SrNbNO2 [P4mm], +3% shear strain between [100] and [001]
functional: PBEsol
remark: without LO-TO splitting
highest Γ-point phonon frequency: 783 cm⁻¹

GeSi3 [I-42d], -3% uniaxial strain along [100]
functional: Tersoff (force field)
lowest optical-branch frequency at the BZ center (negative for an imaginary mode): 186.0 cm⁻¹

MnAg8 [I4/mmm, tetragonal]
functional: HSE06
remark: not the ground state
enthalpy of formation: -0.01 eV per atom

Cd3HgS2Se2 [R3m, rhombohedral], (10-10) in-plane biaxial strain of +3%
functional: r2SCANh
volume: 27.8 Å³ per atom